Simulation summary

Fe1 Ga5 Ru4 (space group P4/mmm), (110) face, thickness t = 6.3 Å; HSEsol (remark: doubtful: it includes the strain energy of another functional's geometry); surface energy 1.90 J/m2
Cd2 O4 Sn1 (space group C2/m), (110) face, thickness t = 12.5 Å; r2SCAN+rVV10 (remark: doubtful: the cells may differ in a second way, such as a distortion that only some of them made, so their differences needn't come from the stated change); surface energy 0.85 J/m2
Ge1 S2 (space group Fdd2), (100) face, thickness t = 6.4 Å; HSE06; surface energy 0.40 J/m2
Hf1 Se3 Tl2 (space group P21/m), (010) face, thickness t = 4.0 Å; PBEsol; surface energy 0.29 J/m2
La5IrGa2 (space group Pbam), (010) surface, 6.0 Å film; r2SCAN+SOC (remark: doubtful: it includes the strain energy of another functional's geometry); surface energy 0.83 J/m2
Ta4VMo (space group P4/mmm), (110) surface, 9.0 Å film; r2SCAN+SOC (remark: doubtful: it includes the strain energy of another functional's geometry); surface energy 2.65 J/m2
SiC (space group Amm2), (010) surface, 15.7 Å film; non-SCC DFTB (tight binding); surface energy 2.05 J/m2; vs expt.: SiC (phase not stated): mean surface energy = 2.8 J/m² (ceramic)
Cu1 Ge2 Mg2 Ni1 (space group Ibam), (010) face, thickness t = 6.2 Å; HSE06 (remark: doubtful: it includes the strain energy of another functional's geometry); surface energy 0.88 J/m2
Cs5HF4 (space group I4/m), (110) surface, 6.7 Å film; PET-MAD-S 1.6 (machine-learned potential); surface energy 0.25 J/m2
corundum-type V2O3 (space group R-3c), (10-11) face, thickness t = 7.9 Å; r2SCAN (remark: doubtful: the cells may be in different spin or electronic states, so their differences needn't come from the stated change); surface energy 1.75 J/m2
FeB-type LaSi (space group Pnma), (001) surface, 12.0 Å film; r2SCAN; surface energy 1.14 J/m2
Mg3 Pd2 Ru1 Sn3 (space group P-62m), (10-10) face, thickness t = 13.1 Å; PET-MAD-S 1.6 (machine-learned potential); surface energy 1.19 J/m2
Pd5NiGeSi2 (space group Amm2), (010) surface, 11.3 Å film; r2SCAN; surface energy 1.52 J/m2
Cr1 Ru2 (space group Pnma), (010) face, thickness t = 6.0 Å; PBEsol; surface energy 3.10 J/m2
Cr1 W2 (space group I4/mmm), (101) face, thickness t = 11.6 Å; SevenNet-0 (machine-learned potential); surface energy 3.77 J/m2
MoSi2-type Au2Al (space group I4/mmm), (100) surface, 11.7 Å film; WC (remark: doubtful: it includes the strain energy of another functional's geometry); surface energy 1.37 J/m2
Cd4 Mg1 Se2 Te3 (space group R3m), (11-20) face, thickness t = 8.9 Å; optB86b-vdW (remark: doubtful: it includes the strain energy of another functional's geometry); surface energy 0.38 J/m2
Ge4 Hf1 Ti1 (space group C2/m), (110) face, thickness t = 5.9 Å; optB88-vdW (remark: doubtful: it includes the strain energy of another functional's geometry); surface energy 1.15 J/m2
Be2 P2 Ra1 (space group I4/mmm), (100) face, thickness t = 7.5 Å; PET-MAD-S 1.6 (machine-learned potential); surface energy 0.71 J/m2
Ag1 Bi1 Sr1 (space group R-3m), (11-20) face, thickness t = 7.5 Å; BLYP (remark: doubtful: it includes the strain energy of another functional's geometry); surface energy 0.46 J/m2
Au1 Cu2 Zn1 (space group I4/mmm), (100) face, thickness t = 5.6 Å; LDA (remark: doubtful: it includes the strain energy of another functional's geometry); surface energy 1.80 J/m2
SrCuZn2Ga (space group Imm2), (010) surface, 8.5 Å film; r2SCAN; surface energy 0.96 J/m2
Cu1 F3 Na1 (space group Pnma), (100) face, thickness t = 5.6 Å; r2SCAN; surface energy 0.39 J/m2
ZrTiCoPd (space group P4mm), (110) surface, 6.3 Å film; r2SCAN; surface energy 1.72 J/m2
Ag2 S3 (space group Fdd2), (010) face, thickness t = 12.3 Å; vdW-DF2; surface energy 0.22 J/m2
CaHgBr2 (space group R-3m), (11-20) surface, 6.2 Å film; PBEsol; surface energy 0.21 J/m2
Cr1 H6 K3 (space group Fm-3m), (110) face, thickness t = 8.9 Å; BLYP (remark: doubtful: it includes the strain energy of another functional's geometry); surface energy 0.37 J/m2
NbIrIn (space group P-62m), (10-10) surface, 20.0 Å film; MS1 (remark: doubtful: it includes the strain energy of another functional's geometry); surface energy 2.15 J/m2
Au4Al (space group P213), (001) surface, 3.5 Å film; N12 (remark: doubtful: it includes the strain energy of another functional's geometry); surface energy 0.94 J/m2
Pt2Ag (space group P21/m), (001) surface, 8.3 Å film; r2SCAN; surface energy 1.54 J/m2
Mg1 Pd2 Sr1 (space group R-3m), (11-20) face, thickness t = 9.0 Å; N12; surface energy 0.92 J/m2
I5 In1 Tl4 (space group Immm), (010) face, thickness t = 10.3 Å; r2SCAN+rVV10; surface energy 0.18 J/m2